{"compound": "In2Sb2Te3", "space_group": "R-3m", "method": "HSE06 with spin-orbit coupling", "HSE06 band gap reduction due to spin-orbit coupling [eV]": 0.00, "HSE06 band gap without SOC [eV]": 0.00}
{"compound": "KHgP", "space_group": "P6_3/mmc", "method": "HSE06 with spin-orbit coupling", "HSE06 band gap reduction due to spin-orbit coupling [eV]": 0.00}
{"compound": "CuGe2As3", "space_group": "Cc", "method": "HSE06 with spin-orbit coupling", "HSE06 band gap reduction due to spin-orbit coupling [eV]": 0.07}
{"compound": "rock-salt cadmium(II) telluride", "space_group": "Fm-3m", "method": "HSE06 with spin-orbit coupling", "HSE06 band gap reduction due to spin-orbit coupling [eV]": 0.00}
{"compound": "Rb4AgAu3", "space_group": "Im-3m", "method": "HSE06 with spin-orbit coupling", "HSE06 band gap reduction due to spin-orbit coupling [eV]": 0.00}
{"compound": "HgB3H2", "space_group": "Fmmm", "method": "HSE06 with spin-orbit coupling", "HSE06 band gap reduction due to spin-orbit coupling [eV]": 0.00}
{"compound": "Sc2GeTe", "space_group": "R-3m", "method": "HSE06 with spin-orbit coupling", "HSE06 band gap reduction due to spin-orbit coupling [eV]": 0.00}
{"compound": "Na2HgSn", "space_group": "P6_3/mmc", "method": "HSE06 with spin-orbit coupling", "HSE06 band gap reduction due to spin-orbit coupling [eV]": 0.00, "HSE06 band gap without SOC [eV]": 0.00}
{"compound": "K3NaBi2", "space_group": "P-3m1", "method": "HSE06 with spin-orbit coupling", "HSE06 band gap reduction due to spin-orbit coupling [eV]": 0.00, "HSE06 band gap without SOC [eV]": 0.00}